Formula	Symmetry	Case	Method	Remark	Result
MgB₂GeN₄	I-42m, tetragonal	-	DFT (r2SCAN)	doubtful	effective mass of electrons 0.59 m_e
Ge7SiC4	P3m1	-	SCAN+rVV10	-	mean density of states in a window of roughly ±0.4 eV centred on E_F 0.162 states/eV per atom
Ta₄Mo₃	C2/m, monoclinic	+1% biaxial strain in the (001) plane	DFT (r2SCAN)	-	mean atomic volume 17.1 Å3/atom
V₂Hf₂O₇	C2/m, monoclinic	-	DFT (LDA)	doubtful: it includes the strain energy of another functional's geometry	formation energy from the elements -3.04 eV atom⁻¹